Relaxed structures from a DFT study of Rh(C2H4)2(acac) adsorbed on Rh(111) precovered with 7.6 O per nm²

They can include metastable forms and reference structures, such as a clean host or a free molecule. Learned potentials proposed many of the starting structures, and made any amorphous part.

A slab (C9H15O14Rh101), relaxed in rev-vdW-DF2 with the first 50 atoms held:
139
Lattice="13.4753 0 0 -6.7377 11.67 0 0 0 25" pbc="T T F"
Rh 0 1.556 6
Rh 2.695 1.556 6
Rh 5.39 1.556 6
Rh 8.085 1.556 6
Rh 10.78 1.556 6
Rh -1.347 3.89 6
Rh 1.348 3.89 6
Rh 4.043 3.89 6
Rh 6.738 3.89 6
Rh 9.433 3.89 6
Rh -2.695 6.224 6
Rh 0 6.224 6
Rh 2.695 6.224 6
Rh 5.39 6.224 6
Rh 8.085 6.224 6
Rh -4.043 8.558 6
Rh -1.347 8.558 6
Rh 1.348 8.558 6
Rh 4.043 8.558 6
Rh 6.738 8.558 6
Rh -5.39 10.892 6
Rh -2.695 10.892 6
Rh 0 10.892 6
Rh 2.695 10.892 6
Rh 5.39 10.892 6
Rh 1.348 0.778 8.2
Rh 4.043 0.778 8.2
Rh 6.738 0.778 8.2
Rh 9.433 0.778 8.2
Rh 12.128 0.778 8.2
Rh 0 3.112 8.2
Rh 2.695 3.112 8.2
Rh 5.39 3.112 8.2
Rh 8.085 3.112 8.2
Rh 10.78 3.112 8.2
Rh -1.347 5.446 8.2
Rh 1.348 5.446 8.2
Rh 4.043 5.446 8.2
Rh 6.738 5.446 8.2
Rh 9.433 5.446 8.2
Rh -2.695 7.78 8.2
Rh 0 7.78 8.2
Rh 2.695 7.78 8.2
Rh 5.39 7.78 8.2
Rh 8.085 7.78 8.2
Rh -4.043 10.114 8.2
Rh -1.347 10.114 8.2
Rh 1.348 10.114 8.2
Rh 4.043 10.114 8.2
Rh 6.738 10.114 8.2
Rh 6.74 2.331 10.339
Rh 5.395 0.003 10.391
Rh 8.101 0.002 10.383
Rh 10.771 0.005 10.389
Rh -1.339 2.338 10.384
Rh 1.342 2.34 10.379
Rh 4.042 2.331 10.377
Rh 9.436 2.313 10.385
Rh -0.014 4.661 10.361
Rh 2.694 4.66 10.36
Rh 5.397 4.674 10.368
Rh 8.081 4.655 10.386
Rh 10.761 4.667 10.36
Rh -4.036 7.005 10.365
Rh -1.344 7.014 10.364
Rh 1.342 7.004 10.38
Rh 4.03 7.011 10.374
Rh 6.739 7.005 10.359
Rh -5.37 9.331 10.409
Rh -2.687 9.342 10.364
Rh -0.004 9.343 10.361
Rh 2.703 9.328 10.364
Rh 5.404 9.345 10.372
Rh -4.025 11.66 10.362
Rh 6.738 11.661 10.366
Rh 2.695 1.555 12.548
Rh 8.113 6.227 12.521
Rh -2.742 6.257 12.544
Rh 5.331 1.533 12.649
Rh 1.33 3.892 12.597
Rh 3.995 3.86 12.601
Rh 9.412 3.927 12.625
Rh 5.45 6.231 12.589
Rh -0.021 6.299 12.641
Rh 2.644 6.278 12.644
Rh -4.058 8.55 12.594
Rh 1.315 8.533 12.574
Rh -1.404 8.586 12.621
Rh 6.821 8.599 12.63
Rh -0.019 10.837 12.576
Rh -5.36 10.859 12.603
Rh -2.679 10.883 12.64
Rh 5.434 10.886 12.642
Rh 10.755 1.534 12.657
Rh 0.044 1.609 12.659
Rh 8.106 1.551 12.704
Rh -1.337 3.908 12.652
Rh 6.719 3.924 12.671
Rh 4.04 8.535 12.654
Rh 2.671 10.903 12.684
O 6.688 0.712 13.832
O 1.441 0.753 13.844
O 10.77 3.136 13.846
O 4.038 5.467 13.79
O -1.44 5.555 13.835
O 5.501 7.789 13.831
O 12.166 0.786 13.857
O 5.302 3.104 13.863
O 8.088 3.184 13.88
O 1.303 5.409 13.857
O 1.281 9.996 13.865
O 4.052 10.107 13.858
H 7.872 6.162 14.631
O -3.345 8.18 14.554
C -2.139 8.864 14.638
C -2.231 10.349 14.7
H -1.25 10.796 14.896
H -1.091 7.141 15.447
C -3.255 11.069 15.446
H 4.673 1.225 15.472
H -0.18 8.685 15.547
C 7.667 6.669 15.598
C -1.175 8.222 15.615
Rh 8.447 8.654 15.649
H 5.713 8.833 15.832
H 6.543 10.486 15.8
O -4.377 10.603 15.794
H 2.924 1.423 15.864
H 6.613 6.637 15.882
C 3.804 0.773 15.962
H 9.709 6.397 16.241
C 6.53 9.462 16.188
C 8.711 6.74 16.528
H -1.563 8.389 16.639
H 4.024 0.673 17.04
C 7.246 9.135 17.343
H 8.517 6.78 17.602
H 6.97 8.251 17.923
H -5.674 9.901 17.89

A slab (C9H15O14Rh101), relaxed in rev-vdW-DF2 with the first 50 atoms held:
139
Lattice="13.4753 0 0 -6.7377 11.67 0 0 0 25" pbc="T T F"
Rh 0 1.556 6
Rh 2.695 1.556 6
Rh 5.39 1.556 6
Rh 8.085 1.556 6
Rh 10.78 1.556 6
Rh -1.347 3.89 6
Rh 1.348 3.89 6
Rh 4.043 3.89 6
Rh 6.738 3.89 6
Rh 9.433 3.89 6
Rh -2.695 6.224 6
Rh 0 6.224 6
Rh 2.695 6.224 6
Rh 5.39 6.224 6
Rh 8.085 6.224 6
Rh -4.043 8.558 6
Rh -1.347 8.558 6
Rh 1.348 8.558 6
Rh 4.043 8.558 6
Rh 6.738 8.558 6
Rh -5.39 10.892 6
Rh -2.695 10.892 6
Rh 0 10.892 6
Rh 2.695 10.892 6
Rh 5.39 10.892 6
Rh 1.348 0.778 8.2
Rh 4.043 0.778 8.2
Rh 6.738 0.778 8.2
Rh 9.433 0.778 8.2
Rh 12.128 0.778 8.2
Rh 0 3.112 8.2
Rh 2.695 3.112 8.2
Rh 5.39 3.112 8.2
Rh 8.085 3.112 8.2
Rh 10.78 3.112 8.2
Rh -1.347 5.446 8.2
Rh 1.348 5.446 8.2
Rh 4.043 5.446 8.2
Rh 6.738 5.446 8.2
Rh 9.433 5.446 8.2
Rh -2.695 7.78 8.2
Rh 0 7.78 8.2
Rh 2.695 7.78 8.2
Rh 5.39 7.78 8.2
Rh 8.085 7.78 8.2
Rh -4.043 10.114 8.2
Rh -1.347 10.114 8.2
Rh 1.348 10.114 8.2
Rh 4.043 10.114 8.2
Rh 6.738 10.114 8.2
Rh 4.047 2.333 10.318
Rh -0.01 4.663 10.347
Rh 8.091 4.677 10.35
Rh 1.35 7.018 10.349
Rh -2.697 9.334 10.333
Rh 5.389 9.337 10.336
Rh 0.008 0.011 10.381
Rh 2.684 0.008 10.382
Rh 5.387 0.006 10.399
Rh 8.073 0.007 10.372
Rh 1.358 2.341 10.372
Rh 6.733 2.335 10.411
Rh 9.431 2.34 10.35
Rh 12.113 2.329 10.375
Rh -2.697 4.67 10.376
Rh 2.699 4.654 10.381
Rh 5.392 4.67 10.407
Rh -1.346 6.983 10.374
Rh 4.037 6.987 10.377
Rh 6.74 7.016 10.365
Rh 9.43 7.002 10.412
Rh -0.021 9.334 10.359
Rh 2.703 9.345 10.372
Rh 8.084 9.327 10.402
Rh 4.045 11.654 10.365
Rh 10.795 1.486 12.541
Rh 0.008 1.576 12.55
Rh 1.336 8.565 12.546
Rh 5.383 1.511 12.588
Rh 2.724 1.585 12.578
Rh 4.051 3.836 12.58
Rh 6.735 3.905 12.644
Rh 2.681 6.21 12.555
Rh 0.048 6.261 12.568
Rh 8.048 6.276 12.594
Rh -1.343 8.504 12.571
Rh 4.006 8.533 12.563
Rh -2.663 10.887 12.571
Rh -0.065 10.871 12.611
Rh 5.404 10.918 12.568
Rh 8.072 1.524 12.68
Rh -1.383 3.854 12.678
Rh 1.344 3.893 12.672
Rh 9.459 3.899 12.663
Rh -2.69 6.181 12.659
Rh 5.306 6.207 12.658
Rh -4.052 8.539 12.699
Rh 6.737 8.586 12.718
Rh 2.742 10.828 12.668
Rh -5.378 10.98 12.657
O 1.259 10.037 13.849
O 9.529 0.763 13.863
O -0.022 3.023 13.886
O 8.072 3.108 13.859
O -2.691 4.662 13.947
O 1.364 5.542 13.873
O 6.741 5.495 13.853
O -2.612 7.763 13.882
O 5.257 7.81 13.873
O -3.969 10.2 13.858
O 6.673 10.228 13.875
O 4.074 2.315 13.958
H 1.831 1.328 15.246
H 3.001 4.741 15.455
H 4.859 4.776 15.491
H -2.152 9.577 15.606
H -0.353 9.496 15.703
H 1.475 3.047 15.826
C 1.964 2.09 16.02
C 3.924 4.487 15.98
H 0.916 11.459 16.05
O 4.373 0.346 16.148
C 6.771 0.426 16.109
H 9.141 1.683 16.082
C -1.26 9.943 16.129
C -1.211 11.445 16.098
C 6.998 1.799 16.323
Rh 4.091 2.353 16.279
O 6.092 2.71 16.355
H 8.498 3.333 16.392
C 8.393 2.269 16.631
H -1.34 9.623 17.182
C 2.315 1.706 17.313
C 3.91 4.211 17.346
H 2.487 0.653 17.541
H 8.573 2.131 17.71
H 2.975 4.264 17.907
H 4.826 4.293 17.935
H 2.111 2.351 18.168

A slab (C9H15O14Rh101), relaxed in rev-vdW-DF2 with the first 50 atoms held:
139
Lattice="13.4753 0 0 -6.7377 11.67 0 0 0 25" pbc="T T F"
Rh 0 1.556 6
Rh 2.695 1.556 6
Rh 5.39 1.556 6
Rh 8.085 1.556 6
Rh 10.78 1.556 6
Rh -1.347 3.89 6
Rh 1.348 3.89 6
Rh 4.043 3.89 6
Rh 6.738 3.89 6
Rh 9.433 3.89 6
Rh -2.695 6.224 6
Rh 0 6.224 6
Rh 2.695 6.224 6
Rh 5.39 6.224 6
Rh 8.085 6.224 6
Rh -4.043 8.558 6
Rh -1.347 8.558 6
Rh 1.348 8.558 6
Rh 4.043 8.558 6
Rh 6.738 8.558 6
Rh -5.39 10.892 6
Rh -2.695 10.892 6
Rh 0 10.892 6
Rh 2.695 10.892 6
Rh 5.39 10.892 6
Rh 1.348 0.778 8.2
Rh 4.043 0.778 8.2
Rh 6.738 0.778 8.2
Rh 9.433 0.778 8.2
Rh 12.128 0.778 8.2
Rh 0 3.112 8.2
Rh 2.695 3.112 8.2
Rh 5.39 3.112 8.2
Rh 8.085 3.112 8.2
Rh 10.78 3.112 8.2
Rh -1.347 5.446 8.2
Rh 1.348 5.446 8.2
Rh 4.043 5.446 8.2
Rh 6.738 5.446 8.2
Rh 9.433 5.446 8.2
Rh -2.695 7.78 8.2
Rh 0 7.78 8.2
Rh 2.695 7.78 8.2
Rh 5.39 7.78 8.2
Rh 8.085 7.78 8.2
Rh -4.043 10.114 8.2
Rh -1.347 10.114 8.2
Rh 1.348 10.114 8.2
Rh 4.043 10.114 8.2
Rh 6.738 10.114 8.2
Rh 9.451 2.327 10.347
Rh 2.69 4.666 10.35
Rh -1.353 7.004 10.336
Rh 2.699 9.335 10.347
Rh 8.074 9.329 10.334
Rh 2.689 0.016 10.378
Rh 5.373 0.003 10.378
Rh 8.085 0.005 10.368
Rh 10.778 0.019 10.353
Rh 13.469 0.007 10.39
Rh -1.339 2.346 10.367
Rh 1.354 2.323 10.39
Rh 4.052 2.335 10.404
Rh 6.732 2.341 10.358
Rh -2.69 4.664 10.411
Rh 0.002 4.655 10.375
Rh 5.39 4.671 10.391
Rh 8.105 4.666 10.371
Rh 1.346 6.985 10.368
Rh 4.048 7.002 10.397
Rh 6.748 7.004 10.351
Rh 9.432 6.995 10.374
Rh -2.71 9.34 10.393
Rh 0.007 9.334 10.355
Rh 5.382 9.344 10.39
Rh 8.083 1.488 12.545
Rh -0.027 6.264 12.529
Rh -1.316 8.629 12.525
Rh 1.276 8.551 12.546
Rh -5.385 10.868 12.483
Rh 0.036 10.873 12.537
Rh 5.413 1.536 12.577
Rh 1.43 3.887 12.615
Rh 4.049 3.892 12.55
Rh 6.705 3.851 12.598
Rh 9.416 3.857 12.647
Rh 2.658 6.189 12.643
Rh 5.441 6.226 12.644
Rh -2.678 6.272 12.632
Rh 6.736 8.612 12.649
Rh -2.68 10.894 12.596
Rh 2.633 10.937 12.566
Rh 5.366 10.892 12.621
Rh 10.793 1.548 12.686
Rh 0.095 1.553 12.653
Rh 8.149 6.185 12.685
Rh -4.024 8.564 12.661
Rh 2.741 1.492 12.784
Rh 3.956 8.544 12.764
Rh -1.295 3.923 12.871
O 8.011 2.961 13.833
O 12.221 0.737 13.851
O 0.186 3.087 13.921
O 10.701 3.101 13.908
O 2.789 4.644 13.906
O 6.751 5.392 13.87
O -1.264 5.647 13.912
O -3.989 7.01 13.918
O 2.466 7.758 13.886
O 5.428 7.772 13.877
O -5.367 9.444 13.858
O 3.92 10.217 13.852
H -1.419 8.25 14.653
O -3.17 11.094 14.671
C 2.784 0.516 14.833
O 5.67 1.374 14.808
C 3.301 1.862 14.855
C 4.692 2.212 15.021
H 8.099 0.296 15.062
H 2.609 2.618 15.237
Rh -1.14 10.978 15.217
H -5.706 11.007 15.356
H 6.074 3.782 15.532
C -0.979 8.844 15.476
H 1.511 10.183 15.502
C 1.534 0.267 15.642
H 0.835 1.109 15.575
H 4.335 4.263 15.626
C 0.965 11.119 15.63
H 0.043 8.553 15.727
C 5.058 3.452 15.776
H -2.937 9.327 16.243
C -1.86 9.385 16.422
H 1.857 0.166 16.696
H 5.042 3.171 16.847
C 0.217 11.37 16.794
H 6.772 0.729 17.116
H -1.561 9.515 17.464
H 0.171 10.624 17.59

A slab (C9H15O14Rh101), relaxed in rev-vdW-DF2 with the first 50 atoms held:
139
Lattice="13.4753 0 0 -6.7377 11.67 0 0 0 25" pbc="T T F"
Rh 0 1.556 6
Rh 2.695 1.556 6
Rh 5.39 1.556 6
Rh 8.085 1.556 6
Rh 10.78 1.556 6
Rh -1.347 3.89 6
Rh 1.348 3.89 6
Rh 4.043 3.89 6
Rh 6.738 3.89 6
Rh 9.433 3.89 6
Rh -2.695 6.224 6
Rh 0 6.224 6
Rh 2.695 6.224 6
Rh 5.39 6.224 6
Rh 8.085 6.224 6
Rh -4.043 8.558 6
Rh -1.347 8.558 6
Rh 1.348 8.558 6
Rh 4.043 8.558 6
Rh 6.738 8.558 6
Rh -5.39 10.892 6
Rh -2.695 10.892 6
Rh 0 10.892 6
Rh 2.695 10.892 6
Rh 5.39 10.892 6
Rh 1.348 0.778 8.2
Rh 4.043 0.778 8.2
Rh 6.738 0.778 8.2
Rh 9.433 0.778 8.2
Rh 12.128 0.778 8.2
Rh 0 3.112 8.2
Rh 2.695 3.112 8.2
Rh 5.39 3.112 8.2
Rh 8.085 3.112 8.2
Rh 10.78 3.112 8.2
Rh -1.347 5.446 8.2
Rh 1.348 5.446 8.2
Rh 4.043 5.446 8.2
Rh 6.738 5.446 8.2
Rh 9.433 5.446 8.2
Rh -2.695 7.78 8.2
Rh 0 7.78 8.2
Rh 2.695 7.78 8.2
Rh 5.39 7.78 8.2
Rh 8.085 7.78 8.2
Rh -4.043 10.114 8.2
Rh -1.347 10.114 8.2
Rh 1.348 10.114 8.2
Rh 4.043 10.114 8.2
Rh 6.738 10.114 8.2
Rh 8.073 0.001 10.345
Rh 4.046 2.332 10.315
Rh 9.427 2.341 10.344
Rh 8.091 4.671 10.347
Rh 5.382 9.334 10.341
Rh 0.006 0.009 10.376
Rh 2.69 0.001 10.376
Rh 5.387 0.004 10.4
Rh 1.358 2.338 10.369
Rh 6.73 2.334 10.4
Rh 12.116 2.331 10.367
Rh -2.686 4.678 10.357
Rh -0.011 4.674 10.373
Rh 2.696 4.655 10.376
Rh 5.382 4.673 10.384
Rh -1.349 6.988 10.381
Rh 1.356 7.017 10.359
Rh 4.033 6.994 10.385
Rh 6.736 7.014 10.367
Rh 9.425 7.005 10.406
Rh -2.69 9.33 10.361
Rh -0.013 9.334 10.37
Rh 2.691 9.338 10.403
Rh 8.083 9.326 10.395
Rh 4.041 11.652 10.366
Rh 10.777 1.51 12.523
Rh 0.003 1.572 12.542
Rh 5.433 1.532 12.595
Rh 2.738 1.571 12.571
Rh 8.079 1.611 12.612
Rh 4.057 3.826 12.575
Rh 1.36 3.852 12.636
Rh 6.787 3.869 12.571
Rh 9.442 3.883 12.557
Rh 2.73 6.182 12.57
Rh 8.04 6.234 12.582
Rh 4.014 8.533 12.584
Rh -2.652 10.892 12.572
Rh -0.05 10.912 12.617
Rh 5.404 10.927 12.565
Rh -5.386 10.976 12.644
Rh -1.384 3.868 12.691
Rh -2.726 6.147 12.672
Rh 0.029 6.197 12.659
Rh 5.344 6.156 12.68
Rh -4.095 8.537 12.676
Rh -1.379 8.544 12.664
Rh 1.395 8.568 12.658
Rh 6.724 8.573 12.717
Rh 2.755 10.895 12.671
O 0.016 7.783 13.846
O -3.977 10.208 13.848
O 1.306 10.176 13.838
O 9.462 0.881 13.854
O 4.079 2.298 13.947
O -0.011 3.011 13.884
O 10.672 4.574 13.929
O 1.46 5.437 13.857
O 6.794 5.367 13.867
O -2.75 7.721 13.881
O 5.274 7.775 13.872
O 6.671 10.225 13.871
H 3.978 4.786 15.301
H 2.161 0.564 15.42
H 1.357 2.236 15.52
H 8.219 3.832 15.572
H -1.557 9.6 15.678
H 9.102 2.275 15.783
H 2.255 4.344 15.803
H 7.888 0.267 15.889
H 0.213 9.779 15.934
C 6.925 0.766 15.984
C 2.017 1.495 15.975
C 3.32 4.316 16.039
C 6.952 2.172 16.066
C 8.27 2.893 16.141
C -0.943 11.608 16.119
O 4.577 0.339 16.207
O 5.927 2.942 16.155
Rh 4.009 2.284 16.267
C -0.777 10.12 16.253
H 8.455 3.162 17.194
C 2.302 1.539 17.339
C 3.767 4.131 17.346
H -0.926 9.852 17.312
H 4.778 4.432 17.626
H 2.658 0.645 17.856
H 1.853 2.307 17.971
H 3.06 4.015 18.169

A slab (C9H15O14Rh101), relaxed in rev-vdW-DF2 with the first 50 atoms held:
139
Lattice="13.4753 0 0 -6.7377 11.67 0 0 0 25" pbc="T T F"
Rh 0 1.556 6
Rh 2.695 1.556 6
Rh 5.39 1.556 6
Rh 8.085 1.556 6
Rh 10.78 1.556 6
Rh -1.347 3.89 6
Rh 1.348 3.89 6
Rh 4.043 3.89 6
Rh 6.738 3.89 6
Rh 9.433 3.89 6
Rh -2.695 6.224 6
Rh 0 6.224 6
Rh 2.695 6.224 6
Rh 5.39 6.224 6
Rh 8.085 6.224 6
Rh -4.043 8.558 6
Rh -1.347 8.558 6
Rh 1.348 8.558 6
Rh 4.043 8.558 6
Rh 6.738 8.558 6
Rh -5.39 10.892 6
Rh -2.695 10.892 6
Rh 0 10.892 6
Rh 2.695 10.892 6
Rh 5.39 10.892 6
Rh 1.348 0.778 8.2
Rh 4.043 0.778 8.2
Rh 6.738 0.778 8.2
Rh 9.433 0.778 8.2
Rh 12.128 0.778 8.2
Rh 0 3.112 8.2
Rh 2.695 3.112 8.2
Rh 5.39 3.112 8.2
Rh 8.085 3.112 8.2
Rh 10.78 3.112 8.2
Rh -1.347 5.446 8.2
Rh 1.348 5.446 8.2
Rh 4.043 5.446 8.2
Rh 6.738 5.446 8.2
Rh 9.433 5.446 8.2
Rh -2.695 7.78 8.2
Rh 0 7.78 8.2
Rh 2.695 7.78 8.2
Rh 5.39 7.78 8.2
Rh 8.085 7.78 8.2
Rh -4.043 10.114 8.2
Rh -1.347 10.114 8.2
Rh 1.348 10.114 8.2
Rh 4.043 10.114 8.2
Rh 6.738 10.114 8.2
Rh 4.049 2.331 10.315
Rh 9.436 2.337 10.33
Rh 8.089 4.68 10.336
Rh 5.381 9.338 10.338
Rh 0.007 0.01 10.375
Rh 2.688 0.003 10.379
Rh 5.388 0.005 10.398
Rh 8.075 0.011 10.369
Rh 1.357 2.34 10.374
Rh 6.738 2.338 10.415
Rh 12.114 2.329 10.353
Rh -2.696 4.673 10.379
Rh -0.008 4.679 10.357
Rh 2.702 4.654 10.374
Rh 5.394 4.668 10.409
Rh -1.345 6.986 10.364
Rh 1.354 7.015 10.362
Rh 4.032 6.988 10.38
Rh 6.735 7.018 10.367
Rh 9.419 7.006 10.391
Rh -2.689 9.328 10.361
Rh -0.013 9.34 10.363
Rh 2.689 9.34 10.393
Rh 8.082 9.33 10.392
Rh 4.043 11.65 10.37
Rh 10.81 1.525 12.544
Rh -0.001 1.579 12.548
Rh 5.384 1.513 12.595
Rh 2.725 1.578 12.579
Rh 4.06 3.821 12.573
Rh -1.42 3.883 12.601
Rh 1.343 3.862 12.639
Rh 9.485 3.911 12.594
Rh -2.723 6.132 12.597
Rh 2.713 6.18 12.566
Rh 8.058 6.261 12.597
Rh 4 8.534 12.573
Rh 1.381 8.566 12.649
Rh -2.653 10.877 12.572
Rh -0.053 10.92 12.618
Rh 5.405 10.93 12.561
Rh 8.087 1.559 12.687
Rh 6.756 3.899 12.655
Rh 0.006 6.18 12.679
Rh 5.317 6.197 12.662
Rh -4.101 8.53 12.675
Rh -1.38 8.53 12.661
Rh 6.716 8.59 12.712
Rh 2.766 10.861 12.653
Rh -5.379 10.982 12.656
O -0.118 3.066 13.847
O 8.174 3.169 13.85
O 0.01 7.777 13.847
O -3.97 10.188 13.848
O 1.293 10.168 13.838
O 9.556 0.79 13.856
O 1.456 5.429 13.873
O 6.753 5.493 13.858
O -2.759 7.631 13.852
O 5.258 7.802 13.873
O 6.673 10.233 13.873
O 4.076 2.316 13.962
H 1.791 1.391 15.223
H 3.046 4.782 15.454
H 4.905 4.765 15.501
H -2.275 9.565 15.625
H 1.472 3.122 15.79
H -0.483 9.441 15.761
C 1.934 2.154 15.996
C 3.959 4.501 15.983
C 6.694 0.368 16.132
H 9.095 1.573 16.085
C -1.303 11.417 16.118
H 0.823 11.379 16.084
O 4.295 0.346 16.153
C -1.386 9.917 16.163
C 6.954 1.736 16.333
Rh 4.064 2.361 16.278
O 6.073 2.671 16.356
H 8.487 3.236 16.396
C 8.36 2.174 16.636
H -1.497 9.612 17.217
C 2.26 1.766 17.294
C 3.928 4.221 17.348
H 2.401 0.709 17.527
H 8.541 2.033 17.715
H 2.992 4.3 17.904
H 4.843 4.276 17.944
H 2.061 2.42 18.144

A slab (C9H15O14Rh101), relaxed in rev-vdW-DF2 with the first 50 atoms held:
139
Lattice="13.4753 0 0 -6.7377 11.67 0 0 0 25" pbc="T T F"
Rh 0 1.556 6
Rh 2.695 1.556 6
Rh 5.39 1.556 6
Rh 8.085 1.556 6
Rh 10.78 1.556 6
Rh -1.348 3.89 6
Rh 1.348 3.89 6
Rh 4.043 3.89 6
Rh 6.738 3.89 6
Rh 9.433 3.89 6
Rh -2.695 6.224 6
Rh 0 6.224 6
Rh 2.695 6.224 6
Rh 5.39 6.224 6
Rh 8.085 6.224 6
Rh -4.043 8.558 6
Rh -1.348 8.558 6
Rh 1.348 8.558 6
Rh 4.043 8.558 6
Rh 6.738 8.558 6
Rh -5.39 10.892 6
Rh -2.695 10.892 6
Rh 0 10.892 6
Rh 2.695 10.892 6
Rh 5.39 10.892 6
Rh 1.348 0.778 8.2
Rh 4.043 0.778 8.2
Rh 6.738 0.778 8.2
Rh 9.433 0.778 8.2
Rh 12.128 0.778 8.2
Rh 0 3.112 8.2
Rh 2.695 3.112 8.2
Rh 5.39 3.112 8.2
Rh 8.085 3.112 8.2
Rh 10.78 3.112 8.2
Rh -1.348 5.446 8.2
Rh 1.348 5.446 8.2
Rh 4.043 5.446 8.2
Rh 6.738 5.446 8.2
Rh 9.433 5.446 8.2
Rh -2.695 7.78 8.2
Rh 0 7.78 8.2
Rh 2.695 7.78 8.2
Rh 5.39 7.78 8.2
Rh 8.085 7.78 8.2
Rh -4.043 10.114 8.2
Rh -1.348 10.114 8.2
Rh 1.348 10.114 8.2
Rh 4.043 10.114 8.2
Rh 6.738 10.114 8.2
Rh 4.049 2.332 10.315
Rh 9.436 2.337 10.33
Rh 8.089 4.681 10.336
Rh 5.382 9.338 10.337
Rh 0.007 0.01 10.375
Rh 2.689 0.003 10.379
Rh 5.389 0.005 10.397
Rh 8.075 0.011 10.368
Rh 1.358 2.341 10.374
Rh 6.738 2.338 10.414
Rh 12.114 2.33 10.353
Rh -2.696 4.673 10.379
Rh -0.008 4.679 10.356
Rh 2.702 4.655 10.373
Rh 5.394 4.668 10.408
Rh -1.345 6.986 10.364
Rh 1.354 7.016 10.361
Rh 4.032 6.988 10.379
Rh 6.735 7.018 10.367
Rh 9.42 7.006 10.391
Rh -2.689 9.328 10.36
Rh -0.013 9.34 10.362
Rh 2.689 9.34 10.392
Rh 8.082 9.33 10.391
Rh 4.043 11.651 10.369
Rh 10.811 1.526 12.544
Rh 0 1.58 12.548
Rh 5.385 1.513 12.593
Rh 2.726 1.578 12.579
Rh 4.06 3.821 12.572
Rh -1.42 3.883 12.601
Rh 1.344 3.862 12.638
Rh 9.486 3.911 12.593
Rh -2.722 6.132 12.597
Rh 2.713 6.18 12.565
Rh 8.059 6.261 12.596
Rh 4.001 8.534 12.573
Rh 1.382 8.567 12.648
Rh -2.652 10.877 12.572
Rh -0.052 10.92 12.616
Rh 5.406 10.93 12.561
Rh 8.088 1.56 12.686
Rh 6.756 3.9 12.654
Rh 0.006 6.18 12.678
Rh 5.318 6.198 12.662
Rh -4.101 8.53 12.675
Rh -1.38 8.53 12.661
Rh 6.717 8.59 12.712
Rh 2.766 10.862 12.653
Rh -5.378 10.982 12.656
O -0.117 3.067 13.847
O 8.174 3.17 13.848
O 0.01 7.777 13.847
O -3.969 10.188 13.848
O 1.294 10.169 13.838
O 9.556 0.791 13.856
O 1.456 5.43 13.872
O 6.754 5.493 13.857
O -2.759 7.632 13.853
O 5.259 7.802 13.872
O 6.674 10.234 13.873
O 4.08 2.318 13.961
H 1.817 1.367 15.217
H 3.031 4.773 15.446
H 4.89 4.78 15.501
H -2.202 9.579 15.62
H 1.475 3.093 15.783
H -0.408 9.478 15.756
C 1.948 2.131 15.99
C 3.945 4.505 15.979
O 4.336 0.356 16.15
C 6.735 0.412 16.135
H 9.117 1.652 16.08
C -1.254 11.443 16.117
H 0.873 11.434 16.088
C -1.316 9.942 16.159
C 6.976 1.783 16.335
Rh 4.076 2.367 16.276
O 6.08 2.705 16.357
H 8.486 3.305 16.401
C 8.376 2.241 16.637
H -1.423 9.632 17.212
C 2.277 1.747 17.288
C 3.912 4.226 17.344
H 2.432 0.693 17.522
H 8.563 2.097 17.714
H 2.972 4.294 17.895
H 4.822 4.293 17.944
H 2.068 2.398 18.139
